Crystal  Space group  Case  Theory  Remark  Result
Al1 P2 Ti1  P-4m2, tetragonal  -  BLYP  doubtful: it includes the strain energy of another functional's geometry  enthalpy of formation -0.66 eV atom⁻¹
TlMnF3  Pm-3m  -  r2SCANh  -  total magnetic moment per atom 0.00 μ_B/atom
rutile (TiO2)  -  -0.75% (001) biaxial strain  PBEsol  -  total energy per atom referenced to zero strain 1.602 meV atom⁻¹; mean in-plane stress (negative in compression) -2.843 GPa
Ge1 Pt3 Si3 Ti1  Pm, monoclinic  -  PBEsol  -  N(E) within ~0.2 eV of EF 0.553 states/eV per atom
Ge2 Si4 W3  Cm, monoclinic  +1.5% (100) biaxial strain  LAK  doubtful  N(E) within ~0.2 eV of EF 0.082 states/eV per atom
Mo1 S2 Te2 W1  -  ultrathin sheet, biaxially strained in plane by +2.4%  r2SCAN  -  electron affinity χ 4.23 eV
Cl6 K5 Rb1  C2/m, monoclinic  +2.25% (100) biaxial strain  PET-MAD-S 1.6 (machine-learned potential)  -  total energy per atom referenced to zero strain 2.721 meV atom⁻¹; mean in-plane stress (negative in compression) 0.603 GPa
As1 Cr1 Fe1  P-62m, hexagonal  -  LDA  not the ground state; doubtful: it includes the strain energy of another functional's geometry  enthalpy of formation -0.02 eV atom⁻¹